Calculated properties

homogeneous gas reaction in which SiH2I2 and SiCl(CH3)3 swap ligands to yield SiHClI2 and SiH(CH3)3 by CCSD(T)//ωB97X-D3(BJ) (remark: not checked against measurements; its basis overbinds saddles with such heavy atoms, so the barrier is probably too low) => activation enthalpy at 298 K relative to the separated reactants on the singlet surface 180.5 kJ/mol
anatase TiO2(001) ALD starting surface with 4.7 terminal hydroxyls (OH) per nm², reaction O-H* + (O)2Ti(NMe2)2* → (O)3Ti(NMe2)* + HNMe2 (later ligand exchange; following O-H* + Ti(NMe2)4 → O-Ti(NMe2)3* + HNMe2 and then O-H* + O-Ti(NMe2)3* → (O)2Ti(NMe2)2* + HNMe2; the grafted Ti is bonded to two O of the surface), in-plane supercell area 1.28 nm² by rev-vdW-DF2//r2SCAN+rVV10 (remark: r2SCAN+rVV10 missed its lab check on barriers; a lower path may exist; the proton has already passed before the step; the starting fragment isn't quite the equation's) => transition-state energy relative to an intermediate 0.63 eV
substitutional Rh at a site 4.6 Å below the W(100) surface by BEEF-vdW on rescaled rev-vdW-DF2 geometries (remark: the same calculation in rev-vdW-DF2 missed its lab check on pure metals) => E_sub (Rh replacing W, solid Rh and W as references) 0.73 eV
fluorinated α-phase Al2O3(0001), 15.3 bridging fluorine atoms per square nanometre, recoil ejection of O from the surface, recoil of an O lying 2.07 Å below the topmost atom (4 O-Al bonds to the surface) at 50° to the outward normal, random open azimuth, 1.37 nm² supercell at 0 K by HSE06 on r2SCAN geometries (remark: not checked against measurements) => unrelaxed binding energy of O (cost of removal as a neutral atom, all atoms fixed) 9.94 eV